Calculated properties

At the r2SCAN+rVV10 level, BiTl2Ca (P4/mmm) shows a shear modulus of elasticity of 15 GPa and an elastic modulus of 41 GPa.
At the r2SCAN+rVV10 level, Bi2Sc3Te (Cmcm) shows a shear modulus of elasticity of 41 GPa and an elastic modulus of 101 GPa.
At the DFT-r2SCAN level, BiInSeS2 (Pnma) shows a shear modulus of elasticity of 16 GPa and an elastic modulus of 40 GPa.
At the DFT-r2SCAN level, orthorhombic perovskite InPrO3 shows a shear modulus of elasticity of 65 GPa and an elastic modulus of 171 GPa.
According to r2SCAN+U, Mo16PdMg7O32 (I-42m) has a shear modulus of elasticity of 40 GPa and an elastic modulus of 112 GPa.
At the DFT-r2SCAN level, Al2Fe3Ge (P6_3/mmc) shows a shear modulus of elasticity of 75 GPa and an elastic modulus of 192 GPa.
At the DFT-r2SCAN level, ordered Ga0.5Al0.5O (R-3m) shows a shear modulus of elasticity of 133 GPa and an elastic modulus of 320 GPa.
According to DFT-r2SCAN, Sc7Si2Te2 (Imm2) has a shear modulus of elasticity of 43 GPa and an elastic modulus of 109 GPa.
At the DFT-r2SCAN level, Mg2BaF6 (Pnma) shows a shear modulus of elasticity of 33 GPa and an elastic modulus of 85 GPa.
At the r2SCAN+rVV10 level, Sr2Bi (I4/mmm) shows a shear modulus of elasticity of 21 GPa and an elastic modulus of 51 GPa.
At the DFT-r2SCAN level, Ta4Mg5O15 (P-3c1) shows a shear modulus of elasticity of 44 GPa and an elastic modulus of 123 GPa.
At the DFT-r2SCAN level, CdBa2Br6 (P2_1/c) shows a shear modulus of elasticity of 9 GPa and an elastic modulus of 25 GPa.